Calculated properties

We ran GGA-PBEsol on the (110) surface of TiVO4 in C2221 (4.6 Å film) and found that its maximum spin magnetic moment on a single atom is 0.719 μB. We ran HSE on ordered Ga₀.₄Al₀.₆Sb₀.₈P₀.₂ in Cm and found that its volume is 27.2 Å^3/atom. We ran LDA+U on a neutral vacancy on the Mn sublattice (site 2 of 2) in Mn₃O₄ in I4₁/a (28-atom cell) and found that its theoretical largest E_g near the Fermi energy is 0.610 eV and its theoretical energy gap between occupied and unoccupied states is 0.610 eV. We ran r²SCAN on a neutral vacancy on the Al sublattice (next to 4 Pt and 3 Ru) in Al₄NiPt₄Ru₃ in Cm (36-atom cell, from the pure elements) and found that its defect formation enthalpy ΔH_f is 3.27 eV.